Within r2SCAN, Nb$_{2}$W$_{3}$Cr$_{4}$ (P-3m1, no. 164) (remark: without LO-TO splitting) is found to have a maximum zone-center phonon frequency (no LO-TO splitting) of 301 cm-1. Within SCAN, RbBeP (P-6m2, no. 187) is found to have a mean atomic volume of 22.3 Å³ per atom. Within HSEsol, Ni$_{5}$PtCu$_{4}$Ga$_{2}$ (C2/m, no. 12) (remark: doubtful: it relaxed to a cell whose proportions differ from the given one's by over 8%) is found to have a mean atomic volume of 11.5 Å³ per atom. wurtzite ZnO (P63mc) (-0.8% biaxial strain in the (11-20) plane) was studied in PBEsol, where its energy difference ΔE with respect to the unstrained lattice equals 1.164 meV/atom and its mean in-plane stress (negative in compression) equals -1.419 GPa.